With r2SCAN, we obtain for TaInS$_{2}$ (P6$_{3}$/mmc) a Ta–S nearest-neighbor distance of 2.46 angstrom and an In–S nearest-neighbor distance of 2.85 angstrom. With r2SCAN, we obtain for LaAlWO6 (P312) an Al–O nearest-neighbor distance of 1.90 angstrom, a W–O nearest-neighbor distance of 1.92 angstrom and a La–O nearest-neighbor distance of 2.45 angstrom. Calculations on MoTi$_{2}$Te$_{6}$ (C2/m) with r2SCAN+rVV10 yield a Ti–Te nearest-neighbor distance of 2.71 angstrom and a Mo–Te nearest-neighbor distance of 2.78 angstrom. Calculations on Mo$_{2}$Sr$_{3}$Ba$_{3}$N$_{8}$ (P2$_{1}$2$_{1}$2$_{1}$) with r2SCAN yield a Mo–N nearest-neighbor distance of 1.86 angstrom, a Sr–N nearest-neighbor distance of 2.54 angstrom and a Ba–N nearest-neighbor distance of 2.68 angstrom. Calculations on RbAgTc2O8 (C2/m) with r2SCAN yield a Tc–O nearest-neighbor distance of 1.71 angstrom, an Ag–O nearest-neighbor distance of 2.38 angstrom and a Rb–O nearest-neighbor distance of 2.82 angstrom. With r2SCAN+rVV10, we obtain for In$_{2}$KRbBr$_{4}$ (P2/m) an In–Br nearest-neighbor distance of 3.29 angstrom, a K–Br nearest-neighbor distance of 3.30 angstrom and a Rb–Br nearest-neighbor distance of 3.36 angstrom. Calculations on UCs$_{4}$Cl$_{7}$ (C2/m) with r2SCAN+U yield a U–Cl nearest-neighbor distance of 2.73 angstrom and a Cs–Cl nearest-neighbor distance of 3.37 angstrom. With r2SCAN+U, we obtain for Mn$_{2}$Ac$_{3}$NaO$_{9}$ (P-3m1) a Mn–O nearest-neighbor distance of 1.82 angstrom, a Na–O nearest-neighbor distance of 2.14 angstrom and an Ac–O nearest-neighbor distance of 2.78 angstrom. With r2SCAN+U, we obtain for GaCoCuF$_{6}$ (P-31c) a Ga–F nearest-neighbor distance of 1.90 angstrom, a Co–F nearest-neighbor distance of 2.05 angstrom and a Cu–F nearest-neighbor distance of 2.24 angstrom. With r2SCAN, we obtain for Al$_{4}$Pd$_{2}$Li (R-3m) a Pd–Al nearest-neighbor distance of 2.54 angstrom and a Li–Al nearest-neighbor distance of 2.65 angstrom. With r2SCAN+rVV10, we obtain for C$_{19}$H$_{15}$BiO$_{4}$S (P-1) a H–C nearest-neighbor distance of 1.08 angstrom, a C–O nearest-neighbor distance of 1.33 angstrom, a first-neighbor distance r(C–C) of 1.39 angstrom, an O–S nearest-neighbor distance of 1.44 angstrom and a Bi–O nearest-neighbor distance of 2.20 angstrom. With r2SCAN+U, we obtain for NiAl2O4 (Cm) an Al–O nearest-neighbor distance of 1.77 angstrom and a Ni–O nearest-neighbor distance of 1.92 angstrom.